According to DFT-r2SCAN, t-platinum dibismuthide (-4.5% biaxial strain in the (0001) plane, other dimensions held) has a density of states within about 0.2 eV of the Fermi level of 0.312 states/eV per atom, an energy relative to the unstrained cell of 56.43 meV/atom and a mean in-plane stress, positive in tension of -8.486 GPa. At the revPBE+D3(BJ) level, AlB<sub>3</sub>N<sub>2</sub>P<sub>2</sub> (space group Cm) shows a density of states within about 0.2 eV of the Fermi level of 0.170 states/eV per atom. According to rVV10, Fe2CoNi (space group Fm-3m) (at 12 GPa) has a density of states within about 0.2 eV of the Fermi level of 1.484 states/eV per atom, a mean Fermi velocity of 1.909 10⁵ m/s, a spin polarisation near the Fermi level of -80.03 % and a largest spin moment on one atom of 2.569 μB. According to DFT-PBEsol, ScNbH2 (space group Pmmm) (+1.2% biaxial strain in the (100) plane) has a density of states within about 0.2 eV of the Fermi level of 0.464 states/eV per atom. At the DFT-PBE level, Co<sub>2</sub>PGe (space group P-6m2) shows a density of states within about 0.2 eV of the Fermi level of 0.571 states/eV per atom and a mean Fermi velocity of 5.186 10⁵ m/s. According to DFT-PBEsol, SrZn<sub>2</sub>Sb<sub>2</sub> (space group P-3m1) (at 2 GPa) has a density of states within about 0.2 eV of the Fermi level of 0.041 states/eV per atom. According to DFT-PBEsol, TaNb<sub>2</sub>N<sub>3</sub> (space group P-6m2) (+3% biaxial strain in the (0001) plane, other dimensions held) has a density of states within about 0.2 eV of the Fermi level of 0.118 states/eV per atom, an energy relative to the unstrained cell of 46.44 meV/atom and a mean in-plane stress, positive in tension of 22.00 GPa. According to DFT (LDA), VMoS<sub>2</sub>Te<sub>2</sub> (space group P3m1) has a density of states within about 0.2 eV of the Fermi level of 0.421 states/eV per atom, a spin polarisation near the Fermi level of -35.98 % and a largest spin moment on one atom of 0.530 μB. According to DFT-PBEsol, RuCuAl (space group I4mm) has a density of states within about 0.2 eV of the Fermi level of 1.004 states/eV per atom and a mean Fermi velocity of 2.861 10⁵ m/s. According to DFT (LDA), Pb<sub>3</sub>Si (space group R3m) has a density of states within about 0.2 eV of the Fermi level of 0.296 states/eV per atom. At the DFT-PBE level, HfMoTiN<sub>3</sub> (space group Imm2) (on the lattice of HfZrTiN3) shows a density of states within about 0.2 eV of the Fermi level of 0.446 states/eV per atom. At the DFT-r2SCAN level, RuCoAl<sub>2</sub> (space group P4/mmm) (-0.8% biaxial strain in the (001) plane) shows a density of states within about 0.2 eV of the Fermi level of 0.451 states/eV per atom, a mean Fermi velocity of 4.784 10⁵ m/s, an energy relative to the unstrained cell of 2.028 meV/atom and a mean in-plane stress, positive in tension of -3.028 GPa.